DFT results

gas-phase dissociative ionization e⁻ + AlMe(OH) → Al(OH) + CH3⁺ + 2 e⁻
functional: PBE0-D3(BJ)//ωB97X-D3(BJ)
remark: not checked against measurements
thermodynamic threshold energy at 0 K: 11.50 eV